Computed values

Compound  Symmetry  Theory  Result
Na6TlF12  R-3  DFT-r2SCAN  valence-band hole effective mass within the ab plane 5.2 m_0; m_h* along c 10 m_0
Sr3LaMg8  R3m  DFT-r2SCAN  CIE L* 87; color coordinate a* -1; colour coordinate b* 18; metric chroma C*_ab 18
YNi2CuGa4  R-3m  DFT-r2SCAN  resistivity–mean free path product along the worst axis 20.6 ×10⁻¹⁶ Ω m²
Bi2(CO3)3  I213  r²SCAN shifted to the HSE06 gap  direct-transition absorption onset at α = 10 × 10⁴ cm⁻¹ 5.51 eV; α_direct at λ = 589 nm 0.00 per μm; maximum theoretical PV efficiency for a 0.5-micrometer-thick absorber (direct absorption only) 0.0 %
PrUO4  R-3m  r²SCAN+U  ab-plane effective electron mass 11 m_0
Cs3Ag2SrBr9  P-3m1  r²SCAN+rVV10  Cs 5p orbital occupancy per atom 6.0; E_F-referenced center of mass of the occupied Cs 5p partial DOS -7.24 eV; Ag 4d orbital occupancy per atom 9.6; E_F-referenced center of mass of the occupied Ag 4d partial DOS -3.69 eV; Br 4p orbital occupancy per atom 5.6; E_F-referenced center of mass of the occupied Br 4p partial DOS -1.86 eV
Nb4GeC2P  P-6m2  DFT-r2SCAN  ΔE_f -0.75 eV atom⁻¹
TaVC2  R-3m  DFT-r2SCAN  d ln μ/d ln V of the magnetic moment μ 8.45; bulk modulus B 288 GPa
Tl2LaMnBr8  P-1  r²SCAN+U+rVV10  magnitude of the Mn spin magnetic moment with spin-orbit coupling 4.02 μB; total spin moment (SOC included) 4.01 μB per formula unit
Y2MgHfN  P4/mmm  DFT-r2SCAN  optical absorption per unit volume of a small spherical particle in water between 400 and 700 nm 17 μm²/μm³; optical absorption per unit volume of a small spherical particle in water between 700 and 1350 nm 6.4 μm²/μm³
Y5SiSe5  C2/m  r²SCAN+rVV10  silicon electric field gradient (V_zz) 0.88 ×10²¹ V/m²; EFG asymmetry (Si) 0.34
BaGdCuSe2S  Cmcm  r²SCAN+rVV10  electron effective mass along [100] 0.36 m_0; m_e* along b 0.69 m_0; m_e* along c 0.88 m_0
Hf6FeBi2  P-62m  DFT-r2SCAN  magnetic moment per atom 0.00 Bohr magnetons per atom
MgHfZnSn  Pmmm  DFT-r2SCAN  calculated E_g (with SOC) 0.00 eV
Ba3Al2Sn4  C2/m  DFT-r2SCAN  solar absorptance of an opaque sample 50 %; visible light transmittance of a 10 nm film 20 %; spectral width of the indefinite-permittivity range 0.00 eV; mean ε2 over 800–2500 nm (interband only, no Drude term) 16
Fe2Co  Cmcm  DFT-r2SCAN  G-modulus 107 GPa; E-modulus 271 GPa; Poisson ratio 0.27; crystallographic density D_x 8.22 g cm⁻³; bulk modulus B 193 GPa; A^U 0.52
TbMo6Se8  R-3  DFT-r2SCAN  mean ε2 over 800–2500 nm (interband only, no Drude term) 3.8
Li2USeS2  C2/m  DFT-r2SCAN  magnetic moment per atom 0.33 Bohr magnetons per atom
Rh4Cu3  I4/mmm  DFT-r2SCAN  interband ε_2 at 0.5 eV 135; interband ε_2 at 0.75 eV 107; interband ε_2 at 1 eV 81; interband ε_2 at 1.25 eV 53; interband ε_2 at 1.5 eV 41; interband ε_2 at 2 eV 28
Li3FeIrO5  P-1  r²SCAN+U  calculated band gap 0.46 eV
Bi2CdO6  P321  DFT-r2SCAN  average atomic basin volume of bismuth from Bader analysis 12.8 Å^3; average atomic basin volume of cadmium from Bader analysis 14.6 Å^3; average atomic basin volume of oxygen from Bader analysis 14.1 Å^3
GaAlSe2  I4/mcm  DFT-r2SCAN  ΔE_f -0.68 eV atom⁻¹
CaLa5Se8  I-4  r²SCAN+rVV10  volume 26.4 Å³ per atom
ZrO(SO4)  C2/c  DFT-r2SCAN  E_above_hull 15 meV atom⁻¹; atomisation energy per atom 5.66 eV atom⁻¹; crystallographic density D_x 3.49 g cm⁻³
FeReF6  C2/m  r²SCAN+U  calculated minimum direct band gap 3.09 eV; calculated E_g (with SOC) 1.99 eV
CsHgSbTe3  Cmc21  r²SCAN+rVV10  electron effective mass 0.14 m_0
Cs2LiCu3F12  R-3m  DFT-r2SCAN  valence-band hole effective mass within the ab plane 17 m_0; m_h* along c 16 m_0
Rb3Na2IrO6  C2/m  DFT-r2SCAN  Ir–O nearest-neighbor distance 1.92 Å; Na–O nearest-neighbor distance 2.43 Å; Rb–O nearest-neighbor distance 2.69 Å
NaScPo2  R-3m  r²SCAN+rVV10  E_above_hull 0.0 meV atom⁻¹; atomisation energy per atom 3.68 eV atom⁻¹; crystallographic density D_x 6.57 g cm⁻³; ΔH_f (incl. SOC) -1.021 eV atom⁻¹
FeIrO4  I41md  r²SCAN+U  volume 10.6 Å³ per atom
Pr3NdZr4O14  R-3m  DFT-r2SCAN  Zr–O nearest-neighbor distance 2.10 Å; Nd–O nearest-neighbor distance 2.31 Å; Pr–O nearest-neighbor distance 2.33 Å
FrFeMo2O8  P-3  r²SCAN+U shifted to the HSE06 gap  long-wavelength refractive index 1.89; ion-clamped dielectric constant 3.56; index of refraction at 589 nm 1.94; optical birefringence (λ → ∞) 0.008; birefringence at a wavelength of 589 nm 0.006; V_d 22